Within r2SCAN+rVV10, MgCdSe2 in Pc is found to have a maximum phonon frequency of 329 cm-1, a highest longitudinal-optic mode frequency at the Brillouin zone centre of 329 cm-1, a DOS-weighted average phonon frequency ω_av of 153 cm-1, a Debye temperature from the mean phonon frequency of 293 K, a largest phonon DOS gap of 32 cm-1 and a zero-point energy of 28.4 meV atom⁻¹.
Within r2SCAN+rVV10, Ba2Cd2O2TeSe in P3m1 is found to have a maximum phonon frequency of 510 cm-1, a DOS-weighted average phonon frequency ω_av of 160 cm-1, a Debye temperature from the mean phonon frequency of 307 K, a largest phonon DOS gap of 102 cm-1, a zero-point energy of 29.8 meV atom⁻¹ and a constant-volume specific heat (Cv, 298 K) of 0.252 J g⁻¹ K⁻¹.
Within r2SCAN meta-GGA, Co3GaAl2 in P4/mmm is found to have a maximum phonon frequency of 419 cm-1, a DOS-weighted average phonon frequency ω_av of 254 cm-1, a Debye temperature from the mean phonon frequency of 486 K, a largest phonon DOS gap of 0 cm-1, a zero-point energy of 47.2 meV atom⁻¹ and a constant-volume specific heat (Cv, 298 K) of 0.437 J g⁻¹ K⁻¹.
dolomite CaMg(CO3)2 in R-3 was studied in r2SCAN meta-GGA, where its maximum phonon frequency equals 1585 cm-1, its highest longitudinal-optic mode frequency at the Brillouin zone centre equals 1585 cm-1, its DOS-weighted average phonon frequency ω_av equals 572 cm-1, its Debye temperature from the mean phonon frequency equals 1096 K, its largest phonon DOS gap equals 322 cm-1 and its zero-point energy equals 106.3 meV atom⁻¹. Experimentally, it has a Debye temperature of 602.5 K (single crystal, 298 K, from elastic constants, Hill average from single-crystal elastic constants, ultrasonic pulse).